Relaxed structures from a DFT study of Cl on an outer site of S in free-standing monolayer TiS3

They can include metastable forms and reference structures, such as a clean host or a free molecule. Learned potentials proposed many of the starting structures, and made any amorphous part.

A slab (ClS143Ti48, charge +1), relaxed in HSE06:
192
Lattice="20.373 0 0 0 20.0266 0 0 0 22" pbc="T T F"
S 0.04 1.489 8.122
S 3.457 1.52 8.141
S 0.027 3.513 8.129
S 3.438 3.544 8.135
S 17.007 3.494 8.145
S 0.004 6.485 8.146
S 3.404 6.504 8.146
S 6.803 6.516 8.148
S 0.001 8.508 8.15
S 3.4 8.527 8.15
S 16.982 8.498 8.149
S 16.942 11.471 8.148
S 20.354 11.471 8.143
S 16.951 13.495 8.148
S 16.938 16.475 8.128
S 20.363 16.47 8.093
S 16.942 18.502 8.125
S 20.345 18.499 8.125
S 6.835 1.515 8.165
S 10.223 1.495 8.164
S 13.615 1.48 8.158
S 17.012 1.47 8.15
S 6.838 3.539 8.152
S 10.231 3.52 8.159
S 13.619 3.504 8.161
S 10.191 6.505 8.156
S 13.581 6.488 8.156
S 16.976 6.475 8.153
S 6.806 8.539 8.154
S 10.203 8.529 8.158
S 13.594 8.512 8.158
S 3.388 11.492 8.17
S 6.77 11.524 8.182
S 10.15 11.513 8.18
S 13.542 11.492 8.162
S 3.373 13.515 8.178
S 6.762 13.548 8.198
S 10.159 13.537 8.183
S 13.555 13.516 8.163
S 20.349 13.494 8.162
S 10.144 16.51 8.205
S 13.545 16.498 8.166
S 3.385 18.523 8.247
S 6.761 18.547 8.233
S 10.153 18.534 8.197
S 13.552 18.523 8.168
S 3.43 16.496 8.276
S 6.756 16.524 8.258
Ti 1.724 2.517 9.601
Ti 8.536 2.527 9.646
Ti 11.923 2.502 9.648
Ti 15.313 2.487 9.641
Ti 18.708 2.49 9.623
Ti 5.135 2.554 9.632
Ti 1.699 7.503 9.632
Ti 5.104 7.52 9.63
Ti 8.502 7.522 9.64
Ti 11.894 7.508 9.644
Ti 15.285 7.492 9.64
Ti 18.676 7.488 9.633
Ti 1.669 12.477 9.646
Ti 15.253 12.492 9.639
Ti 18.644 12.473 9.628
Ti 1.619 17.468 9.604
Ti 15.261 17.501 9.636
Ti 18.636 17.473 9.592
Ti 5.07 12.507 9.67
Ti 8.469 12.527 9.675
Ti 11.862 12.512 9.658
Ti 8.495 17.534 9.711
Ti 11.876 17.518 9.667
Ti 5.121 17.564 9.73
S 1.79 0.037 10.489
S 1.713 5.006 10.527
S 5.118 5.03 10.532
S 8.517 5.02 10.537
S 11.908 5 10.541
S 15.3 4.983 10.537
S 18.695 4.978 10.531
S 1.687 9.992 10.541
S 5.089 10.013 10.546
S 11.875 10.011 10.546
S 15.268 9.994 10.538
S 18.662 9.982 10.534
S 15.249 15.002 10.532
S 18.644 14.974 10.521
S 15.322 20.002 10.532
S 18.726 19.982 10.5
S 5.148 0.029 10.56
S 8.528 0.014 10.562
S 8.482 10.024 10.551
S 1.654 14.941 10.558
S 8.452 15.04 10.595
S 11.854 15.021 10.56
S 5.036 15.071 10.632
S 11.919 20.02 10.552
S 20.312 17.47 11.341
S 0.043 2.468 11.368
S 6.833 2.537 11.398
S 10.225 2.509 11.408
S 13.621 2.484 11.404
S 17.023 2.466 11.39
S 3.425 2.582 11.39
S -0.001 7.486 11.389
S 3.404 7.508 11.387
S 6.8 7.52 11.395
S 10.196 7.513 11.402
S 13.59 7.497 11.401
S 16.983 7.484 11.396
S 3.371 12.479 11.418
S 6.764 12.531 11.43
S 10.169 12.523 11.425
S 13.565 12.506 11.407
S 16.953 12.488 11.393
S 20.333 12.468 11.394
S 10.182 17.532 11.448
S 13.582 17.513 11.412
S 16.979 17.494 11.381
S 6.76 17.56 11.486
S 3.145 17.318 11.583
Ti 0.075 19.951 12.2
Ti 10.246 0.019 12.321
Ti 6.881 0.084 12.331
Ti 3.545 0.244 12.272
Ti 0.021 4.989 12.293
Ti 3.408 5.039 12.298
Ti 6.816 5.038 12.293
Ti 10.213 5.017 12.299
Ti 13.606 4.995 12.298
Ti 17.001 4.98 12.292
Ti 3.385 9.984 12.304
Ti 6.785 10.01 12.308
Ti 10.182 10.012 12.308
Ti 13.575 9.999 12.301
Ti 16.966 9.983 12.295
Ti 20.359 9.971 12.298
Ti 20.319 14.93 12.301
Ti 10.17 15.019 12.335
Ti 13.562 15.005 12.304
Ti 16.943 14.982 12.282
Ti 13.633 20.008 12.303
Ti 17.031 19.967 12.274
Ti 3.321 14.886 12.399
Ti 6.76 15.017 12.365
S 2.239 18.49 13.047
S 18.748 0.951 13.693
Cl 1.641 1.01 13.824
S 11.953 1.015 13.794
S 15.354 0.981 13.763
S 5.156 1.129 13.847
S 8.561 1.055 13.823
S 1.72 3.994 13.781
S 5.112 4.033 13.777
S 8.501 4.015 13.779
S 11.898 3.994 13.785
S 15.298 3.973 13.78
S 18.699 3.964 13.776
S 1.708 6.021 13.774
S 8.518 6.038 13.783
S 11.918 6.017 13.784
S 15.312 5.996 13.78
S 18.697 5.988 13.777
S 5.115 6.054 13.776
S 1.686 8.936 13.76
S 5.086 8.991 13.796
S 8.48 9 13.792
S 11.874 8.992 13.788
S 15.266 8.978 13.782
S 18.658 8.966 13.783
S 1.686 10.958 13.814
S 5.08 11.013 13.782
S 8.482 11.023 13.793
S 11.885 11.016 13.792
S 15.28 11.002 13.784
S 18.668 10.989 13.779
S 1.588 13.83 13.781
S 8.474 14.007 13.828
S 11.87 13.999 13.801
S 15.252 13.984 13.779
S 18.614 13.963 13.788
S 5.024 15.999 13.846
S 8.459 16.031 13.834
S 11.872 16.023 13.808
S 15.262 16.008 13.779
S 18.632 15.987 13.763
S 11.949 19.017 13.801
S 15.374 18.984 13.786
S 18.887 18.964 13.777
S 5.199 19.134 13.767
S 8.556 19.056 13.807
S 5.071 13.975 13.871
S 1.623 15.85 13.907

A slab (ClS143Ti48, net moment 1 μB), relaxed in HSE06:
192
Lattice="20.373 0 0 0 20.0266 0 0 0 22" pbc="T T F"
S -0.001 1.487 8.177
S 3.395 1.488 8.177
S 6.784 1.477 8.189
S 10.184 1.48 8.181
S 13.585 1.48 8.182
S 16.984 1.476 8.19
S -0.001 3.512 8.181
S 3.396 3.512 8.181
S 6.788 3.502 8.181
S 10.185 3.505 8.183
S 13.583 3.505 8.183
S 16.98 3.501 8.181
S 0 6.489 8.17
S 3.395 6.489 8.17
S 6.793 6.485 8.174
S 10.187 6.486 8.175
S 13.581 6.486 8.175
S 16.975 6.485 8.174
S -0.001 8.514 8.169
S 3.396 8.514 8.169
S 6.794 8.51 8.17
S 10.187 8.511 8.175
S 13.581 8.511 8.175
S 16.975 8.51 8.17
S -0.001 11.495 8.162
S 3.397 11.495 8.162
S 6.795 11.495 8.168
S 10.188 11.496 8.172
S 13.581 11.496 8.172
S 16.974 11.495 8.168
S -0.001 13.52 8.165
S 3.396 13.52 8.165
S 6.794 13.52 8.167
S 10.188 13.52 8.172
S 13.581 13.521 8.172
S 16.975 13.52 8.167
S -0.002 16.504 8.161
S 3.397 16.504 8.16
S 6.795 16.503 8.172
S 10.187 16.504 8.177
S 13.582 16.504 8.177
S 16.974 16.503 8.172
S -0.001 18.529 8.17
S 3.396 18.529 8.17
S 6.796 18.528 8.169
S 10.189 18.529 8.178
S 13.581 18.529 8.179
S 16.973 18.528 8.171
Ti 1.698 12.506 9.65
Ti 1.697 17.511 9.647
Ti 1.697 2.499 9.664
Ti 5.087 2.497 9.671
Ti 8.486 2.492 9.668
Ti 11.884 2.492 9.667
Ti 15.282 2.492 9.669
Ti 18.681 2.497 9.671
Ti 1.698 7.503 9.657
Ti 5.094 7.502 9.655
Ti 8.489 7.499 9.66
Ti 11.884 7.499 9.662
Ti 15.28 7.5 9.66
Ti 18.674 7.502 9.656
Ti 5.094 12.507 9.651
Ti 8.489 12.508 9.657
Ti 11.884 12.508 9.659
Ti 15.279 12.508 9.657
Ti 18.675 12.507 9.651
Ti 5.096 17.51 9.651
Ti 8.49 17.515 9.662
Ti 11.884 17.515 9.665
Ti 15.279 17.515 9.663
Ti 18.672 17.51 9.652
S 1.698 10.006 10.547
S 5.094 10.006 10.548
S 18.674 10.006 10.548
S 1.698 15.014 10.544
S 5.092 15.012 10.55
S 1.697 0.015 10.553
S 1.697 5 10.558
S 5.091 5 10.559
S 8.488 4.995 10.559
S 11.884 4.995 10.559
S 15.281 4.995 10.559
S 18.677 5 10.56
S 8.49 10.004 10.551
S 11.884 10.004 10.553
S 15.279 10.004 10.552
S 8.49 15.012 10.553
S 11.885 15.012 10.555
S 15.279 15.012 10.553
S 18.677 15.012 10.55
S 5.073 20.004 10.569
S 8.482 20.016 10.56
S 11.884 20.017 10.562
S 15.286 20.016 10.561
S 18.696 20.004 10.569
S 0.001 2.5 11.424
S 3.395 2.5 11.424
S 6.787 2.491 11.423
S 10.185 2.492 11.423
S 13.583 2.491 11.423
S 16.982 2.491 11.424
S 3.398 7.508 11.409
S 6.79 7.502 11.414
S 10.186 7.5 11.417
S 13.582 7.5 11.417
S 16.978 7.502 11.415
S 20.37 7.508 11.409
S -0.002 12.507 11.403
S 3.397 12.507 11.403
S 6.79 12.509 11.41
S 10.186 12.508 11.414
S 13.583 12.508 11.414
S 16.979 12.509 11.41
S 0 17.504 11.403
S 3.395 17.504 11.402
S 6.787 17.514 11.415
S 10.185 17.515 11.419
S 13.583 17.515 11.42
S 16.982 17.514 11.416
Ti 0.005 5.013 12.32
Ti 3.39 5.012 12.32
Ti 6.788 5.002 12.314
Ti 10.186 4.998 12.314
Ti 13.583 4.998 12.314
Ti 16.981 5.002 12.314
Ti 0.002 10.009 12.305
Ti 3.393 10.009 12.305
Ti 6.79 10.006 12.305
Ti 10.186 10.004 12.308
Ti 13.583 10.005 12.309
Ti 16.979 10.006 12.306
Ti 0.009 15.006 12.311
Ti 3.387 15.006 12.311
Ti 6.788 15.008 12.306
Ti 10.186 15.01 12.31
Ti 13.583 15.01 12.31
Ti 16.981 15.009 12.307
Ti 0.018 20.012 12.329
Ti 3.378 20.012 12.328
Ti 6.783 20.014 12.314
Ti 10.184 20.018 12.316
Ti 13.585 20.018 12.317
Ti 16.986 20.014 12.314
S 1.698 18.748 13.571
S 5.068 0.995 13.803
S 8.476 1.001 13.803
S 11.884 1.002 13.804
S 15.293 1 13.803
S 18.701 0.996 13.802
Cl 1.697 1.224 13.82
S 1.697 4.045 13.84
S 5.094 3.991 13.797
S 8.488 3.987 13.799
S 11.884 3.986 13.8
S 15.28 3.987 13.8
S 18.674 3.991 13.798
S 5.093 6.016 13.807
S 8.488 6.012 13.8
S 11.884 6.011 13.8
S 15.28 6.012 13.8
S 18.675 6.016 13.807
S 1.698 6.076 13.76
S 1.698 9.001 13.797
S 5.092 8.994 13.789
S 8.487 8.993 13.793
S 11.884 8.993 13.795
S 15.282 8.993 13.794
S 18.677 8.995 13.79
S 1.698 11.029 13.786
S 5.093 11.019 13.791
S 8.488 11.018 13.793
S 11.884 11.017 13.794
S 15.281 11.018 13.793
S 18.676 11.019 13.792
S 1.698 13.957 13.758
S 5.091 13.995 13.793
S 8.487 13.996 13.794
S 11.885 13.997 13.796
S 15.282 13.996 13.794
S 18.678 13.996 13.794
S 1.698 16.007 13.813
S 5.092 16.02 13.792
S 8.486 16.021 13.794
S 11.884 16.021 13.797
S 15.282 16.021 13.795
S 18.677 16.02 13.792
S 5.086 18.999 13.8
S 8.485 19.002 13.799
S 11.884 19.004 13.8
S 15.284 19.002 13.799
S 18.682 19 13.802

A slab (ClS143Ti48, net moment 1 μB), relaxed in HSE06:
192
Lattice="20.373 0 0 0 20.0266 0 0 0 22" pbc="T T F"
S 6.804 1.521 7.295
S 10.194 1.495 7.321
S 13.583 1.494 7.322
S 16.969 1.519 7.301
S 0.009 3.502 7.346
S 6.798 3.545 7.328
S 10.19 3.521 7.319
S 13.574 3.52 7.318
S 16.963 3.544 7.32
S 10.185 6.497 7.348
S 13.588 6.497 7.346
S 10.183 8.521 7.348
S 13.586 8.522 7.346
S 10.184 11.487 7.348
S 13.586 11.487 7.346
S 10.185 13.512 7.347
S 13.588 13.512 7.345
S 0.009 16.507 7.346
S 6.798 16.464 7.328
S 10.19 16.488 7.319
S 13.574 16.489 7.318
S 16.964 16.465 7.32
S 6.804 18.488 7.295
S 10.194 18.514 7.321
S 13.583 18.515 7.322
S 16.969 18.49 7.301
S 0.004 1.476 7.359
S 3.387 1.478 7.358
S 3.378 3.502 7.35
S 0.009 6.488 7.369
S 3.395 6.487 7.371
S 6.785 6.5 7.355
S 16.99 6.5 7.352
S 0.009 8.513 7.369
S 3.393 8.512 7.372
S 6.782 8.524 7.366
S 16.99 8.525 7.36
S 0.009 11.496 7.369
S 3.393 11.497 7.372
S 6.782 11.485 7.366
S 16.99 11.484 7.36
S 0.009 13.521 7.369
S 3.395 13.522 7.371
S 6.785 13.509 7.355
S 16.99 13.509 7.352
S 3.378 16.507 7.35
S 0.004 18.533 7.359
S 3.387 18.531 7.358
Ti 5.111 2.515 8.8
Ti 8.504 2.513 8.806
Ti 11.891 2.504 8.81
Ti 15.273 2.509 8.808
Ti 18.649 2.513 8.803
Ti 8.489 7.507 8.838
Ti 11.888 7.508 8.831
Ti 15.285 7.508 8.834
Ti 8.489 12.502 8.838
Ti 11.888 12.501 8.831
Ti 15.285 12.501 8.834
Ti 5.111 17.494 8.8
Ti 8.504 17.496 8.806
Ti 11.891 17.505 8.81
Ti 15.273 17.5 8.808
Ti 18.649 17.496 8.803
Ti 1.683 2.479 8.859
Ti 1.699 7.497 8.861
Ti 5.09 7.501 8.856
Ti 18.683 7.502 8.852
Ti 1.699 12.512 8.861
Ti 5.089 12.508 8.856
Ti 18.683 12.507 8.851
Ti 1.683 17.531 8.859
S 5.225 20.018 9.593
S 18.519 20.018 9.591
S 1.7 4.971 9.748
S 5.093 4.992 9.734
S 8.493 5.004 9.721
S 11.887 5.005 9.715
S 15.279 5.009 9.716
S 18.68 5.002 9.726
S 8.487 10.005 9.739
S 11.886 10.004 9.731
S 15.285 10.004 9.735
S 18.685 10.004 9.747
S 1.7 15.038 9.748
S 5.092 15.017 9.734
S 8.493 15.005 9.721
S 11.886 15.004 9.715
S 15.279 15 9.715
S 18.68 15.007 9.726
S 8.497 20.018 9.686
S 11.868 20.018 9.693
S 15.236 20.018 9.688
S 1.701 10.005 9.752
S 5.089 10.005 9.752
S 1.674 20.018 9.818
S 3.421 2.469 10.583
S 6.81 2.496 10.564
S 10.194 2.5 10.566
S 13.585 2.504 10.566
S 16.969 2.511 10.567
S 20.336 2.481 10.599
S 0.007 7.49 10.616
S 3.392 7.487 10.619
S 6.795 7.499 10.601
S 10.19 7.504 10.59
S 13.584 7.505 10.588
S 16.978 7.503 10.597
S 0.007 12.519 10.616
S 3.392 12.522 10.618
S 6.795 12.51 10.601
S 10.19 12.505 10.59
S 13.584 12.504 10.588
S 16.978 12.506 10.597
S 3.421 17.54 10.583
S 6.81 17.513 10.564
S 10.194 17.509 10.565
S 13.585 17.505 10.566
S 16.969 17.498 10.567
S 20.336 17.528 10.599
Ti 3.647 20.018 11.275
Ti 20.028 20.018 11.364
Ti 3.396 4.965 11.504
Ti 6.799 4.994 11.482
Ti 10.195 4.999 11.474
Ti 13.586 4.998 11.472
Ti 16.975 4.994 11.476
Ti 20.367 4.962 11.5
Ti 0.003 10.005 11.507
Ti 3.395 10.005 11.51
Ti 6.793 10.005 11.5
Ti 10.191 10.005 11.49
Ti 13.585 10.004 11.488
Ti 16.98 10.005 11.495
Ti 3.396 15.044 11.504
Ti 6.799 15.015 11.481
Ti 10.195 15.01 11.474
Ti 13.586 15.011 11.472
Ti 16.975 15.015 11.476
Ti 20.367 15.047 11.5
Ti 6.871 20.018 11.456
Ti 10.221 20.018 11.452
Ti 13.609 20.018 11.454
Ti 16.97 20.018 11.475
S 1.684 20.017 12.668
S 5.096 1.004 12.906
S 8.506 1.005 12.949
S 11.88 1.003 12.941
S 1.698 3.871 12.927
S 1.698 16.138 12.927
S 5.096 19.005 12.906
S 8.506 19.004 12.949
S 11.88 19.006 12.941
S 15.243 1.002 12.967
S 18.621 1.002 13.031
S 5.11 3.973 12.987
S 8.5 3.98 12.96
S 11.889 3.981 12.957
S 15.277 3.978 12.956
S 18.662 3.972 12.976
S 1.698 5.899 13.035
S 5.099 5.998 12.968
S 8.495 6.004 12.967
S 11.888 6.007 12.963
S 15.279 6.004 12.965
S 18.672 5.997 12.969
S 1.699 8.99 12.993
S 5.099 8.992 12.991
S 8.495 8.992 12.98
S 11.887 8.992 12.975
S 15.279 8.992 12.977
S 18.674 8.992 12.987
S 1.699 11.019 12.993
S 5.099 11.017 12.991
S 8.495 11.017 12.98
S 11.887 11.017 12.975
S 15.279 11.017 12.977
S 18.674 11.017 12.987
S 5.099 14.011 12.967
S 8.495 14.004 12.967
S 11.888 14.002 12.963
S 15.279 14.005 12.965
S 18.672 14.012 12.969
S 1.698 14.11 13.035
S 5.109 16.036 12.987
S 8.5 16.029 12.96
S 11.889 16.028 12.957
S 15.277 16.031 12.956
S 18.662 16.037 12.976
S 15.243 19.007 12.967
S 18.62 19.007 13.031
Cl 1.766 20.017 14.705

A slab (ClS143Ti48, charge -1), relaxed in r2SCAN+rVV10:
192
Lattice="20.407 0 0 0 20.027 0 0 0 22" pbc="T T F"
S -0.001 11.491 8.141
S 3.403 11.492 8.141
S 0.003 13.527 8.145
S 3.399 13.527 8.145
S -0.002 16.497 8.138
S 3.403 16.497 8.138
S 3.407 18.534 8.136
S 20.402 18.534 8.136
S 0.008 1.471 8.182
S 3.394 1.472 8.182
S 6.79 1.464 8.185
S 10.199 1.471 8.174
S 13.61 1.471 8.173
S 17.019 1.464 8.185
S 0.004 3.507 8.173
S 3.398 3.507 8.174
S 6.798 3.5 8.174
S 10.201 3.507 8.177
S 13.607 3.507 8.177
S 17.011 3.5 8.175
S 0.002 6.48 8.164
S 3.401 6.48 8.164
S 6.803 6.479 8.168
S 10.203 6.479 8.169
S 13.606 6.479 8.168
S 17.007 6.479 8.167
S 0.001 8.516 8.158
S 3.401 8.516 8.158
S 6.802 8.515 8.164
S 10.203 8.515 8.167
S 13.606 8.515 8.167
S 17.007 8.515 8.164
S 6.807 11.493 8.155
S 10.205 11.49 8.164
S 13.603 11.49 8.164
S 17.002 11.493 8.154
S 6.802 13.529 8.159
S 10.204 13.525 8.162
S 13.605 13.525 8.163
S 17.007 13.529 8.159
S 6.812 16.493 8.154
S 10.206 16.496 8.167
S 13.602 16.496 8.167
S 16.996 16.493 8.154
S 6.817 18.531 8.152
S 10.208 18.531 8.17
S 13.601 18.531 8.17
S 16.992 18.531 8.152
Ti 1.701 17.514 9.638
Ti 5.104 17.507 9.64
Ti 18.704 17.507 9.64
Ti 1.701 2.492 9.689
Ti 5.087 2.492 9.683
Ti 8.495 2.486 9.678
Ti 11.904 2.488 9.675
Ti 15.314 2.486 9.678
Ti 18.721 2.492 9.683
Ti 1.701 7.503 9.668
Ti 5.096 7.502 9.666
Ti 8.498 7.499 9.669
Ti 11.905 7.498 9.669
Ti 15.311 7.499 9.669
Ti 18.713 7.502 9.666
Ti 1.701 12.509 9.653
Ti 5.09 12.509 9.653
Ti 8.497 12.51 9.663
Ti 11.904 12.508 9.666
Ti 15.312 12.51 9.663
Ti 18.719 12.509 9.653
Ti 8.501 17.51 9.667
Ti 11.904 17.511 9.672
Ti 15.307 17.51 9.667
S 1.701 10.014 10.542
S 1.701 15.041 10.542
S 1.701 4.996 10.565
S 5.098 4.997 10.566
S 8.5 4.993 10.565
S 11.905 4.993 10.564
S 15.309 4.992 10.565
S 18.711 4.997 10.566
S 5.099 10.008 10.552
S 8.503 10.002 10.556
S 11.905 10.001 10.559
S 15.306 10.002 10.557
S 18.71 10.008 10.552
S 5.086 15.014 10.565
S 8.504 15.01 10.559
S 11.904 15.01 10.563
S 15.304 15.01 10.559
S 18.723 15.014 10.565
S 1.701 20.001 10.574
S 5.069 19.998 10.585
S 8.496 20.014 10.566
S 11.904 20.016 10.567
S 15.313 20.014 10.566
S 18.74 19.998 10.585
S 3.406 2.494 11.442
S 6.795 2.486 11.443
S 10.202 2.49 11.439
S 13.607 2.49 11.439
S 17.014 2.486 11.443
S 20.403 2.494 11.442
S 0 7.509 11.427
S 3.402 7.509 11.427
S 6.799 7.501 11.432
S 10.203 7.498 11.433
S 13.607 7.498 11.433
S 17.011 7.501 11.432
S 0.001 12.51 11.405
S 3.401 12.51 11.405
S 6.796 12.508 11.422
S 10.202 12.505 11.428
S 13.607 12.505 11.428
S 17.013 12.508 11.422
S 3.422 17.51 11.39
S 6.796 17.512 11.423
S 10.202 17.514 11.434
S 13.607 17.514 11.434
S 17.013 17.512 11.423
S 20.387 17.51 11.39
Ti 0.013 5.008 12.34
Ti 3.39 5.008 12.34
Ti 6.794 4.998 12.329
Ti 10.201 4.996 12.328
Ti 13.608 4.996 12.328
Ti 17.015 4.998 12.33
Ti 0.021 10.042 12.328
Ti 3.381 10.042 12.328
Ti 6.79 10.012 12.318
Ti 10.199 10.004 12.322
Ti 13.61 10.004 12.322
Ti 17.019 10.012 12.318
Ti 6.771 15.012 12.314
Ti 10.195 15.006 12.324
Ti 13.613 15.006 12.324
Ti 17.037 15.012 12.314
Ti 6.783 20.004 12.327
Ti 10.198 20.018 12.33
Ti 13.611 20.018 12.33
Ti 17.026 20.004 12.327
Ti 0.07 15.063 12.387
Ti 3.331 15.064 12.387
Ti 0.045 19.925 12.384
Ti 3.357 19.925 12.383
Cl 1.701 1.2 13.747
S 1.701 13.886 13.697
S 1.701 18.551 13.706
S 5.049 0.967 13.839
S 8.477 1 13.834
S 11.904 1.004 13.837
S 15.331 1 13.834
S 18.76 0.967 13.839
S 5.103 3.979 13.827
S 8.503 3.98 13.83
S 11.904 3.979 13.829
S 15.306 3.98 13.83
S 18.707 3.979 13.828
S 5.103 6.015 13.841
S 8.503 6.015 13.829
S 11.905 6.014 13.829
S 15.307 6.015 13.829
S 18.707 6.015 13.841
S 1.701 6.082 13.801
S 1.701 9.008 13.799
S 5.089 9.001 13.814
S 8.494 8.99 13.822
S 11.904 8.986 13.824
S 15.314 8.99 13.822
S 18.72 9.001 13.814
S 5.108 11.036 13.827
S 8.504 11.025 13.819
S 11.905 11.021 13.822
S 15.305 11.025 13.819
S 18.701 11.036 13.827
S 1.701 11.099 13.817
S 5.083 13.999 13.815
S 8.489 13.992 13.821
S 11.904 13.989 13.825
S 15.319 13.992 13.821
S 18.725 14 13.816
S 8.498 16.025 13.819
S 11.904 16.023 13.825
S 15.311 16.025 13.819
S 1.701 16.36 13.771
S 5.129 18.963 13.843
S 8.509 18.992 13.825
S 11.904 18.996 13.825
S 15.299 18.992 13.825
S 18.68 18.963 13.844
S 1.701 4.027 13.864
S 5.11 16.03 13.854
S 18.699 16.031 13.854

A slab (ClS143Ti48, charge -1), relaxed in HSE06:
192
Lattice="20.373 0 0 0 20.0266 0 0 0 22" pbc="T T F"
S 0.007 1.475 8.202
S 3.388 1.475 8.202
S 6.779 1.467 8.205
S 10.182 1.474 8.193
S 13.587 1.474 8.193
S 16.99 1.467 8.205
S 0.003 3.501 8.191
S 3.392 3.501 8.19
S 6.787 3.493 8.193
S 10.184 3.5 8.197
S 13.584 3.5 8.197
S 16.981 3.493 8.193
S 0 6.484 8.181
S 3.396 6.484 8.181
S 6.792 6.483 8.186
S 10.186 6.483 8.188
S 13.582 6.483 8.188
S 16.976 6.483 8.186
S 0 8.51 8.177
S 3.395 8.51 8.177
S 6.792 8.509 8.183
S 10.186 8.509 8.187
S 13.582 8.509 8.187
S 16.977 8.51 8.183
S 3.398 11.495 8.158
S 6.796 11.498 8.175
S 10.188 11.494 8.185
S 13.581 11.494 8.185
S 16.972 11.498 8.174
S 20.371 11.495 8.158
S 0.004 13.521 8.169
S 3.392 13.521 8.169
S 6.79 13.524 8.181
S 10.187 13.519 8.183
S 13.582 13.52 8.184
S 16.979 13.525 8.182
S -0.002 16.499 8.161
S 3.397 16.499 8.161
S 6.801 16.495 8.176
S 10.189 16.498 8.189
S 13.579 16.498 8.188
S 16.967 16.495 8.175
S 3.402 18.526 8.157
S 6.806 18.523 8.172
S 10.191 18.523 8.19
S 13.577 18.523 8.19
S 16.963 18.523 8.173
S 20.367 18.526 8.157
Ti 1.698 17.513 9.645
Ti 5.097 17.505 9.649
Ti 18.672 17.505 9.649
Ti 1.698 2.494 9.693
Ti 5.079 2.492 9.688
Ti 8.48 2.485 9.683
Ti 11.884 2.486 9.681
Ti 15.288 2.485 9.683
Ti 18.69 2.492 9.689
Ti 1.698 7.501 9.67
Ti 5.088 7.501 9.671
Ti 8.484 7.498 9.675
Ti 11.884 7.497 9.675
Ti 15.284 7.498 9.675
Ti 18.681 7.501 9.671
Ti 1.698 12.502 9.66
Ti 5.08 12.506 9.661
Ti 8.482 12.509 9.67
Ti 11.884 12.507 9.673
Ti 15.287 12.509 9.67
Ti 18.688 12.506 9.661
Ti 8.488 17.508 9.674
Ti 11.884 17.509 9.679
Ti 15.281 17.508 9.674
S 1.698 10.01 10.545
S 1.698 4.995 10.567
S 5.091 4.996 10.57
S 8.486 4.991 10.571
S 11.884 4.991 10.571
S 15.282 4.991 10.571
S 18.678 4.996 10.57
S 5.091 10.005 10.557
S 8.488 10.001 10.563
S 11.884 10 10.566
S 15.28 10.001 10.563
S 18.677 10.005 10.557
S 1.698 15.048 10.551
S 5.073 15.015 10.576
S 8.489 15.008 10.568
S 11.884 15.008 10.571
S 15.28 15.008 10.568
S 18.695 15.015 10.576
S 1.698 19.996 10.579
S 5.06 19.995 10.591
S 8.482 20.012 10.573
S 11.884 20.014 10.574
S 15.287 20.012 10.573
S 18.709 19.995 10.591
S 3.4 2.495 11.434
S 6.784 2.485 11.437
S 10.184 2.488 11.434
S 13.584 2.488 11.434
S 16.985 2.485 11.437
S 20.369 2.495 11.434
S 0 7.505 11.419
S 3.395 7.505 11.419
S 6.787 7.499 11.426
S 10.185 7.496 11.427
S 13.583 7.496 11.428
S 16.982 7.499 11.426
S 0.002 12.504 11.399
S 3.394 12.503 11.399
S 6.783 12.507 11.418
S 10.184 12.504 11.424
S 13.584 12.504 11.424
S 16.985 12.507 11.418
S 3.416 17.513 11.388
S 6.785 17.511 11.419
S 10.185 17.513 11.43
S 13.584 17.513 11.43
S 16.983 17.511 11.419
S 20.352 17.513 11.388
Ti 0.011 5.004 12.33
Ti 3.385 5.004 12.33
Ti 6.782 4.996 12.324
Ti 10.183 4.995 12.323
Ti 13.585 4.995 12.323
Ti 16.986 4.997 12.324
Ti 0.018 10.042 12.318
Ti 3.377 10.042 12.318
Ti 6.778 10.011 12.313
Ti 10.182 10.002 12.318
Ti 13.586 10.002 12.318
Ti 16.99 10.011 12.313
Ti 6.759 15.011 12.314
Ti 10.178 15.003 12.322
Ti 13.591 15.003 12.322
Ti 17.01 15.011 12.314
Ti 6.772 20.001 12.322
Ti 10.181 20.015 12.326
Ti 13.588 20.015 12.326
Ti 16.996 20.001 12.322
Ti 0.075 15.078 12.387
Ti 3.32 15.078 12.388
Ti 0.043 19.915 12.375
Ti 3.353 19.915 12.375
Cl 1.698 1.186 13.728
S 1.701 13.904 13.676
S 1.698 18.547 13.691
S 5.04 0.957 13.816
S 8.464 0.993 13.815
S 11.884 0.998 13.818
S 15.305 0.993 13.815
S 18.729 0.957 13.815
S 1.698 4.026 13.842
S 5.094 3.982 13.807
S 8.488 3.983 13.811
S 11.884 3.982 13.81
S 15.28 3.983 13.811
S 18.675 3.982 13.807
S 5.092 6.008 13.819
S 8.488 6.009 13.81
S 11.884 6.008 13.81
S 15.281 6.009 13.81
S 18.676 6.009 13.819
S 1.698 6.066 13.779
S 1.698 9.017 13.78
S 5.079 9.006 13.793
S 8.48 8.994 13.804
S 11.884 8.99 13.806
S 15.289 8.994 13.804
S 18.69 9.006 13.794
S 5.099 11.032 13.806
S 8.49 11.019 13.801
S 11.884 11.015 13.803
S 15.278 11.019 13.801
S 18.669 11.032 13.806
S 1.698 11.086 13.797
S 5.069 14.007 13.798
S 8.473 13.995 13.805
S 11.884 13.991 13.809
S 15.296 13.995 13.805
S 18.701 14.007 13.798
S 5.107 16.028 13.843
S 8.486 16.019 13.802
S 11.884 16.016 13.808
S 15.282 16.019 13.802
S 18.661 16.028 13.843
S 1.697 16.383 13.754
S 5.12 18.962 13.824
S 8.494 18.995 13.807
S 11.884 18.999 13.807
S 15.274 18.995 13.807
S 18.649 18.963 13.825
